Formula	Symmetry	Case	Functional	Computed minimum vertical band gap [eV]
In2Ga4PAs5	Pmm2	-1.2% uniaxial deformation along [001]	evGW0@PBEsol	0.997
scheelite LuNbO4	I41/a	+1% biaxial strain in the (001) plane	HSE12s	5.699
Cs2NaInBr4	P2/m	fixed Cs2NaInI4 cell	r2SCANh	4.142
InGaAlBAs4	I-4	-	SOGGA	0.853
2H-WTe2	-	+2.4% biaxial strain parallel to (0001), zero out-of-plane strain	mBJ	0.838
PbCdS2	P3m1	-	HISS	2.515
Sn2PtS3Se3	P3m1	-	HSE06+D3(BJ)	1.979
ZnAlPS	R3m	+2% biaxial strain in the (10-10) plane	PBE0-1/3	4.131